Computed values

zinc-blende BP (space group F-43m), interstitial Mn by r2SCAN → minimum Mn–B interatomic distance in charge state +2 2.05 Å